Computed values

Q: What does r2SCAN+rVV10 give for NpGe2F8 [C2/m]?
A: The mean Bader basin volume V_Bader of Np is 15.8 Å^3, the mean Bader basin volume V_Bader of Ge is 19.0 Å^3 and the mean Bader basin volume V_Bader of F is 13.1 Å^3.

Task: estimate the r2SCAN+rVV10 result for Bi6SiTe10 [R-3m].
Answer: mean Bader basin volume V_Bader of Bi 27.2 Å^3, mean Bader basin volume V_Bader of Si 19.5 Å^3 and mean Bader basin volume V_Bader of Te 39.0 Å^3

Q: What does r2SCAN give for Ag₅Au₅Ga₂ [#12]?
A: The mean Bader basin volume V_Bader of Ag is 16.6 Å^3, the mean Bader basin volume V_Bader of Au is 19.9 Å^3 and the mean Bader basin volume V_Bader of Ga is 12.9 Å^3.

Task: estimate the r2SCAN result for Dy₂Rh₃Si₅ [#15].
Answer: mean Bader basin volume V_Bader of Dy 15.6 Å^3, mean Bader basin volume V_Bader of Rh 19.6 Å^3 and mean Bader basin volume V_Bader of Si 14.4 Å^3

Task: estimate the r2SCAN result for BaPd₂P [#65].
Answer: mean Bader basin volume V_Bader of Ba 24.3 Å^3, mean Bader basin volume V_Bader of Pd 21.6 Å^3 and mean Bader basin volume V_Bader of P 17.7 Å^3

Task: estimate the r2SCAN result for Ca5Pt2Ga [I4/mcm].
Answer: mean Bader basin volume V_Bader of Ca 16.3 Å^3, mean Bader basin volume V_Bader of Pt 37.5 Å^3 and mean Bader basin volume V_Bader of Ga 56.8 Å^3

Task: estimate the r2SCAN+U+rVV10 result for TlCdFe2Cl8 [P1].
Answer: mean Bader basin volume V_Bader of Tl 33.3 Å^3, mean Bader basin volume V_Bader of Cd 15.9 Å^3, mean Bader basin volume V_Bader of Fe 12.4 Å^3 and mean Bader basin volume V_Bader of Cl 30.8 Å^3

Task: estimate the r2SCAN result for Y₅Rh₂ [#15].
Answer: mean Bader basin volume V_Bader of Y 21.5 Å^3 and mean Bader basin volume V_Bader of Rh 39.0 Å^3

Task: estimate the r2SCAN+rVV10 result for C₂₀H₂₄N₂ [#2].
Answer: mean Bader basin volume V_Bader of C 9.9 Å^3, mean Bader basin volume V_Bader of H 6.9 Å^3 and mean Bader basin volume V_Bader of N 15.2 Å^3

Q: What does r2SCAN+rVV10 give for Sn₅AsTe₄ [#139]?
A: The mean Bader basin volume V_Bader of Sn is 25.0 Å^3, the mean Bader basin volume V_Bader of As is 29.9 Å^3 and the mean Bader basin volume V_Bader of Te is 36.1 Å^3.

Q: What does r2SCAN give for Ag₄SbSe₅ [#87]?
A: The mean Bader basin volume V_Bader of Ag is 18.6 Å^3, the mean Bader basin volume V_Bader of Sb is 19.8 Å^3 and the mean Bader basin volume V_Bader of Se is 24.7 Å^3.

Task: estimate the r2SCAN result for Hf₂(PO₄)₂(SO₄) [#9].
Answer: mean Bader basin volume V_Bader of Hf 10.0 Å^3, mean Bader basin volume V_Bader of P 2.7 Å^3, mean Bader basin volume V_Bader of S 3.4 Å^3 and mean Bader basin volume V_Bader of O 16.9 Å^3

Q: What does r2SCAN+rVV10 give for La₆Os₂PtBr₃ [#12]?
A: The mean Bader basin volume V_Bader of La is 24.3 Å^3, the mean Bader basin volume V_Bader of Os is 32.6 Å^3, the mean Bader basin volume V_Bader of Pt is 33.9 Å^3 and the mean Bader basin volume V_Bader of Br is 36.2 Å^3.

Q: What does r2SCAN give for V₁₂NiSn₃ [#47]?
A: The mean Bader basin volume V_Bader of V is 12.8 Å^3, the mean Bader basin volume V_Bader of Ni is 16.8 Å^3 and the mean Bader basin volume V_Bader of Sn is 22.5 Å^3.

Task: estimate the r2SCAN result for Mg₃Ir₄Sn [#47].
Answer: mean Bader basin volume V_Bader of Mg 4.8 Å^3, mean Bader basin volume V_Bader of Ir 23.4 Å^3 and mean Bader basin volume V_Bader of Sn 13.6 Å^3

Task: estimate the r2SCAN result for Mg₂Au₂Sb [#127].
Answer: mean Bader basin volume V_Bader of Mg 6.1 Å^3, mean Bader basin volume V_Bader of Au 29.1 Å^3 and mean Bader basin volume V_Bader of Sb 28.4 Å^3

Q: What does r2SCAN+rVV10 give for Sc3Bi2 [P4/m]?
A: The mean Bader basin volume V_Bader of Sc is 14.7 Å^3 and the mean Bader basin volume V_Bader of Bi is 42.3 Å^3.

Task: estimate the r2SCAN+rVV10 result for MgCdBr₄ [#166].
Answer: mean Bader basin volume V_Bader of Mg 6.0 Å^3, mean Bader basin volume V_Bader of Cd 16.5 Å^3 and mean Bader basin volume V_Bader of Br 35.8 Å^3

Task: estimate the r2SCAN+rVV10 result for Sr₃Sn₂N₂ [#11].
Answer: mean Bader basin volume V_Bader of Sr 19.9 Å^3, mean Bader basin volume V_Bader of Sn 36.8 Å^3 and mean Bader basin volume V_Bader of N 19.7 Å^3

Task: estimate the r2SCAN result for La₂RhSi₃ [#191].
Answer: mean Bader basin volume V_Bader of La 21.9 Å^3, mean Bader basin volume V_Bader of Rh 23.9 Å^3 and mean Bader basin volume V_Bader of Si 20.8 Å^3

Q: What does r2SCAN give for Fe₂CuZn [#35]?
A: The mean Bader basin volume V_Bader of Fe is 11.9 Å^3, the mean Bader basin volume V_Bader of Cu is 12.3 Å^3 and the mean Bader basin volume V_Bader of Zn is 12.5 Å^3.

Task: estimate the r2SCAN result for Nb6RhSn [Pm-3].
Answer: mean Bader basin volume V_Bader of Nb 16.5 Å^3, mean Bader basin volume V_Bader of Rh 21.3 Å^3 and mean Bader basin volume V_Bader of Sn 22.0 Å^3

Q: What does r2SCAN give for Pt₅Ge [#12]?
A: The mean Bader basin volume V_Bader of Pt is 16.0 Å^3 and the mean Bader basin volume V_Bader of Ge is 11.8 Å^3.

Task: estimate the r2SCAN result for UCrC₂ [#62].
Answer: mean Bader basin volume V_Bader of U 15.8 Å^3, mean Bader basin volume V_Bader of Cr 9.0 Å^3 and mean Bader basin volume V_Bader of C 11.0 Å^3

Q: What does r2SCAN+U give for MnGaTeO₆ [#15]?
A: The mean Bader basin volume V_Bader of Mn is 8.4 Å^3, the mean Bader basin volume V_Bader of Ga is 6.8 Å^3, the mean Bader basin volume V_Bader of Te is 8.4 Å^3 and the mean Bader basin volume V_Bader of O is 12.1 Å^3.

Task: estimate the r2SCAN result for ZrNbAl2 [Pnma].
Answer: mean Bader basin volume V_Bader of Zr 16.4 Å^3, mean Bader basin volume V_Bader of Nb 20.2 Å^3 and mean Bader basin volume V_Bader of Al 18.5 Å^3

Q: What does r2SCAN give for La₂Pd₃GaSi₄ [#115]?
A: The mean Bader basin volume V_Bader of La is 20.9 Å^3, the mean Bader basin volume V_Bader of Pd is 20.4 Å^3, the mean Bader basin volume V_Bader of Ga is 16.4 Å^3 and the mean Bader basin volume V_Bader of Si is 16.3 Å^3.

Task: estimate the r2SCAN+rVV10 result for Ca₆RhSb₂ [#189].
Answer: mean Bader basin volume V_Bader of Ca 16.5 Å^3, mean Bader basin volume V_Bader of Rh 55.7 Å^3 and mean Bader basin volume V_Bader of Sb 53.3 Å^3

Task: estimate the r2SCAN result for MnRhIr₃ [#8].
Answer: mean Bader basin volume V_Bader of Mn 9.6 Å^3, mean Bader basin volume V_Bader of Rh 13.6 Å^3 and mean Bader basin volume V_Bader of Ir 15.5 Å^3

Q: What does r2SCAN give for LuYN₂ [#166]?
A: The mean Bader basin volume V_Bader of Lu is 12.3 Å^3, the mean Bader basin volume V_Bader of Y is 12.7 Å^3 and the mean Bader basin volume V_Bader of N is 15.4 Å^3.

Q: What does r2SCAN+rVV10 give for Eu₂IBr₃ [#186]?
A: The mean Bader basin volume V_Bader of Eu is 21.6 Å^3, the mean Bader basin volume V_Bader of I is 51.9 Å^3 and the mean Bader basin volume V_Bader of Br is 41.7 Å^3.

Task: estimate the r2SCAN+rVV10 result for K4ThPu3Se8 [R-3m].
Answer: mean Bader basin volume V_Bader of K 21.5 Å^3, mean Bader basin volume V_Bader of Th 22.3 Å^3, mean Bader basin volume V_Bader of Pu 22.6 Å^3 and mean Bader basin volume V_Bader of Se 38.8 Å^3